DFT results

We ran DFT-r2SCAN on intergranular diffusion of Ge in fcc Au along the (321)[1̄11] symmetric tilt CSL boundary (Σ7) (remark: this method missed its lab check) and found that its energy of the substitutional Ge above the most stable state of Ge there is 0.00 eV, its energy of the pair of substitutional Ge and a vacancy on Au sites above the most stable state of Ge there is 0.26 eV and its energy of the Ge interstitial or interstitialcy above the most stable state of Ge there is 0.38 eV.

When an O atom (bonded to 2 In and 2 Zn; 3.83 Å from the defect) at interstitial H (charge -1; as a hydroxyl; nearest metals Zn at 2.4 Å, In at 2.5 Å, In at 2.5 Å, In at 2.6 Å and Ga at 2.9 Å) in low-density non-crystalline InGaZnO₄ (mass density 5.53 g/cm³) is calculated with LAK on r2SCAN geometries (remark: such values missed their lab check; a learned potential made the glass; it may ionize in a larger cell; metals trap two of the electrons, and in HSE06 such forms are almost never as stable as charge +1), the quadrupole coupling C_Q of ¹⁷O is 2.26 MHz.

When the elementary step CCHCCHCO* + * → CHCCHC* + CO* on Ru(0001) is calculated with non-spin-polarized r2SCAN+rVV10//rev-vdW-DF2 in VASP (remark: the same calculation in rev-vdW-DF2 missed its lab check; these minima needn't be the lowest), the forward barrier from the local minimum just before the transition state is 0.658 eV and the reverse barrier from the local minimum just after the transition state is 1.372 eV.

When the reaction Mo((CH3)3CN)2Cl2(g) + 4 (CH3)3CNH2(g) → Mo(s) + 6 HCN(g) + 18 CH3(g) + 2 HCl(g) is calculated with r2SCAN+rVV10//rev-vdW-DF2 (remark: this method missed its lab check, putting depositions too far uphill), the electronic reaction energy is 45.80 eV, the reaction free energy with each gas at 1 bar (200 °C) is 26.04 eV, the reaction free energy with each gas at 1 bar (300 °C) is 22.61 eV and the reaction free energy with each gas at 1 bar (400 °C) is 19.20 eV.